Calculated properties

compound & system & theory & shortest bond from adsorbate N to surface Ti [Å] \\
\hline
NH2 adsorbed on the clean TiN(100) surface & 0.86 intact molecules per nm² & rev-vdW-DF2 & 1.95 \\